First-principles data

Cs2InF5 [P4/mmm] | PBEsol | formation energy -2.7 eV per atom
TlSeS [P21/c] | HSE06 | formation energy 0.0 eV per atom
HgSnBi2 [Pmmn] | revTPSS (remark: doubtful: it includes the strain energy of another functional's geometry) | formation energy 0.0 eV per atom
Mn2CuGa [P4/mmm] | r2SCAN (remark: doubtful) | formation energy -0.1 eV per atom
Ba3OS2 [P-3m1], P-3m1-ordered, unlike-pair fraction 17% | PBEsol+D3 (remark: doubtful: it includes the strain energy of another functional's geometry) | formation energy -2.5 eV per atom
Ta3Co2Cu3 [P-62m] | MACE-MPA-0 (machine-learned potential) | formation energy 0.0 eV per atom
Pb2I3Br [P-3m1] | r2SCAN-L | formation energy -0.8 eV per atom
Nb3Ru5Cu4 [Pmmm] | MACE-MPA-0 (machine-learned potential) | formation energy -0.1 eV per atom
WCrCo6 [Pmm2] | r2SCAN (remark: doubtful) | formation energy 0.1 eV per atom
Li2CsICl2 [I-42m] | PET-MAD-S 1.6 (machine-learned potential) | formation energy -2.0 eV per atom
ordered RuSi0.5Ge0.5 [P-3m1] | PET-OMAD-S (machine-learned potential) | formation energy -0.5 eV per atom
Y3Pd2Cd [P4/mmm] | optB86b-vdW (remark: doubtful: it includes the strain energy of another functional's geometry) | formation energy -0.7 eV per atom
Y3Co2In3 [P-62m] | PBEsol | formation energy -0.4 eV per atom
CdPb3Se2Te2 [R3m] | PET-MAD-S 1.6 (machine-learned potential) | formation energy -0.6 eV per atom
Sn3Se4Te2 [P3m1] | LDA (remark: doubtful: it includes the strain energy of another functional's geometry) | formation energy -0.1 eV per atom
ZnAl2B6 [P6/mmm], P6/mmm-ordered, unlike-pair fraction 42% | HSE06 (remark: doubtful: it includes the strain energy of another functional's geometry) | formation energy 0.0 eV per atom